Calculated properties

When Ga3In3AsP2Sb3 in Pm, monoclinic is calculated with SevenNet-0 (machine-learned potential), the cell volume per atom is 28.6 A^3/atom.
When As3P in R-3m, rhombohedral is calculated with PBE+D3(BJ), the density ρ is 5.345 g/cm3, the average nearest-neighbor distance ⟨d_NN⟩ is 2.415 angstrom, the lattice constant a is 7.420 angstrom, the lattice parameter c is 9.997 angstrom, the average distance from As to its 3 nearest neighbors is 2.501 angstrom and the average distance from P to its 3 nearest neighbors is 2.415 angstrom.